First-principles data

| compound | space group | case | theory | remark | result | experiment |
|---|---|---|---|---|---|---|
| B1 aluminum nitride | - | (1 1 0) face, 5.7 Å film | HSEsol | - | calculated bandgap 1.94 eV | bulk AlN (hexagonal): band gap = 6.2 eV (300 K, direct) |
| Mg<sub>3</sub>CoSi<sub>2</sub>O<sub>8</sub> | Pmc2<sub>1</sub> | - | WC | - | maximum spin magnetic moment on a single atom 2.537 μ_B | - |
| Bi<sub>2</sub>OS<sub>2</sub> | P4/nmm | two-dimensional crystal, 2 layers | r2SCAN+rVV10 | - | conduction band minimum below the vacuum level 4.23 eV | - |
| hexagonal hafnium diboride | - | Al<sub>B</sub> defect, under +1.6% of biaxial strain in the (0001) plane, 1 in 16 | LAK | - | D(E) averaged from about 0.4 eV below to about 0.4 eV above E<sub>F</sub> 0.085 states/eV per atom | - |
| ditungsten boride (W<sub>2</sub>B) | I4/mcm | - | DFT-LDA | - | calculated bandgap 0.00 eV | band gap = 0 eV (a metal, no gap) |
| Hf<sub>6</sub>Al<sub>2</sub>CN | C2/m | Va<sub>Hf</sub>[0] defect (next to 1 C and 1 N), 30-atom cell | DFT (r2SCAN) | - | largest atomic shift in the host crystal 0.108 Å | - |
| PdSeS | Pca2<sub>1</sub> | - | DFT (PBE) | - | unit cell dimension a 5.763 Å; lattice constant b 5.642 Å; c lattice constant 8.578 Å; theoretical density 5.179 g/cc; mean nearest-neighbour distance 2.298 Å; shortest interatomic distance 2.273 Å | - |
| 15R-SiC | R3m | Al substituting for Si (site 1 of 5), 1 in 20 | DFT (PBEsol) | - | calculated widest band gap in the vicinity of the Fermi level 1.704 eV; calculated energy separation between the highest filled and lowest empty states 0.000 eV | undoped SiC (15R, R3m): band gap = 3.0 eV (indirect) |
| ordered Ta<sub>2</sub>Mo<sub>0.5</sub>W<sub>0.5</sub>CN<sub>2</sub> | Cm | - | DFT (PBEsol) | - | theoretical density 14.23 g/cc; mean nearest-neighbour distance 2.203 Å; unit cell dimension a 5.850 Å; lattice constant b 5.703 Å; c lattice constant 7.718 Å; lattice angle β of the conventional cell 100.9 ° | - |
| ordered Ge<sub>0.5</sub>Si<sub>0.5</sub>O<sub>2</sub> | C222<sub>1</sub> | (1 1 0) face, 10.2 Å film | RPBE | - | ionization potential (IP) 7.99 eV | - |
| AlGaMgO4 | R3m | N substituting for O (next to 1 Ga and 3 Mg), 6.25% N | DFT (PBE) | - | unit cell dimension a 3.174 Å; c lattice constant 25.86 Å; average nearest-neighbor distance at the 4-coordinate dopant site 2.010 Å; volumetric strain based on volume per atom 1.029 % | - |
| tungsten disulfide (WS<sub>2</sub>) | - | vanadium atom occupying a W lattice site in a sheet, 8.33% V | DFT-LDA | - | work function Φ 5.91 eV | - |
| yttrium scandium indium nitride YSc<sub>2</sub>In<sub>2</sub>N<sub>5</sub> | I4mm | - | DFT (PBE) | - | m<sub>h</sub>* (harmonic average over directions) 0.342 m_0; VRH shear modulus G 106.4 GPa; Young's modulus E in the Hill approximation 264.0 GPa; second-order elastic constant C<sub>11</sub> 335.9 GPa; second-order elastic constant C<sub>12</sub> 64.95 GPa | - |
| bcc iron | - | (0 0 1) face, 12.5 Å film | DFT (PBE) | - | D(E) averaged from about 0.2 eV below to about 0.2 eV above E<sub>F</sub> 1.111 states/eV per atom; spin polarization near E<sub>F</sub> 0.96 %; maximum spin magnetic moment on a single atom 3.069 μ_B | - |
| half-Heusler MgCuSn | - | - | DFT (PBEsol) | - | unit cell dimension a 6.156 Å | a = 6.22 Å |
| CoNiCu intermetallic | I4mm | (1 1 0) face, 7.0 Å film | DFT (PBE) | - | D(E) averaged from about 0.2 eV below to about 0.2 eV above E<sub>F</sub> 1.062 states/eV per atom; spin polarization near E<sub>F</sub> -65.62 %; maximum spin magnetic moment on a single atom 1.882 μ_B | - |
| strontium aluminum germanide SrAlGe | P-6m2 | (11-20) face, 12.9 Å film | DFT (r2SCAN) | - | D(E) averaged from about 0.2 eV below to about 0.2 eV above E<sub>F</sub> 0.318 states/eV per atom | - |
| ordered LiTa<sub>0.5</sub>Nb<sub>0.5</sub>O<sub>3</sub> | R3 | Li<sub>Nb</sub>[0] defect, 40-atom cell, from the pure elements | DFT (PBE) | - | defect formation enthalpy ΔH<sub>f</sub> 12.02 eV | - |
| Nb<sub>2</sub>CS<sub>2</sub> | - | Sb<sub>S</sub> defect in a sheet, 25% Sb | DFT (PBEsol) | doubtful | work function Φ 5.59 eV | - |
| MoGeSi | Fdd2 | (010) surface, 11.0 Å film | r2SCAN+rVV10 | - | work function Φ 4.38 eV | - |
| Cs<sub>4</sub>Bi<sub>2</sub>AsCl<sub>3</sub> | Cm | - | DFT (PBEsol) | doubtful: the cell and its end members may not have kept one structure | Cs<sub>4</sub>As<sub>3</sub>Cl<sub>3</sub>–Cs<sub>4</sub>Bi<sub>3</sub>Cl<sub>3</sub> mixing energy (Cm endmembers as reference) 5.532 meV atom⁻¹ | - |
| CuInAl intermetallic | Fmmm | - | DFT (PBEsol) | - | wavenumber of the lowest-lying optical phonon at the Brillouin zone centre (negative if imaginary) 83.11 cm⁻¹ | - |
| Ti3TaSi8 | Cm | - | DFT (PBEsol) | - | unit cell dimension a 7.036 Å; lattice constant b 7.157 Å; c lattice constant 6.945 Å | - |
| zirconium ruthenium nitride ZrRuN<sub>2</sub> | R-3m | - | DFT (PBE) | - | unit cell dimension a 3.311 Å; c lattice constant 13.44 Å; theoretical density 8.601 g/cc; mean nearest-neighbour distance 2.196 Å; shortest interatomic distance 2.175 Å | - |